Computed values

Crystal; Case; Method; Remark; O 1s binding energy shift in the initial-state approximation, relative to the O mean in the pristine film [eV]; Initial-state O 1s core-level binding energy shift relative to the same atom in the defect-free structure [eV]
amorphous InGaZnO₄ with a low mass density of 5.53 g cm⁻³; "O atom (of a hydroxyl; neighbours Zn at 2.12 Å (which has 4 O), In at 2.17 Å (5 O), In at 2.21 Å (6 O); H at 0.986 Å; 0.99 Å from the defect) at interstitial H (charge +1; as a hydroxyl; nearest metals In at 2.5 Å, Zn at 2.6 Å, In at 2.6 Å, Zn at 2.7 Å and Ga at 2.9 Å)"; r2SCAN meta-GGA; "not checked against measurements; a learned potential made the glass; includes a lasting rearrangement of the glass; without the cell's charged background, about 0.2 eV higher per unit of positive charge; with the core hole its sign may differ"; 0.92; 0.73